Simulation summary

Formula & Symmetry & Theory & Remark & Alloy formation enthalpy from the Pmma parent compounds HfWO$_{5}$ and GeWO$_{5}$ [meV/atom] \\
\hline
HfGeW2O10 & Pmm2 & PBEsol & doubtful: the cell and its end members may not have kept one structure & -14.33 \\